Formula & Space group & Case & Functional & Remark & Result \\
\hline
Mg$_{3}$ZnCd$_{2}$Te$_{6}$ & P31m & - & RPBE+D3 & doubtful: it includes the strain energy of another functional's geometry & formation energy per atom -0.61 eV atom⁻¹ \\
rock-salt ZrN & Fm-3m & (001) surface, 18.2 Å film & optB88-vdW & doubtful: it includes the strain energy of another functional's geometry & specific surface energy 1.63 J/m² \\
Ga$_{6}$P$_{3}$SbAs$_{2}$ & C2 & - & revPBE & doubtful: it includes the strain energy of another functional's geometry & formation energy per atom -0.32 eV atom⁻¹ \\
MoNbS$_{2}$Se$_{2}$ & P3m1 & neutral point defect Nb$_{\mathrm{Mo}}$, 24-atom simulation cell, with respect to the elemental phases & DFT (LDA) & doubtful: it includes the strain energy of another functional's geometry & ΔE$_{f}$ -0.71 eV \\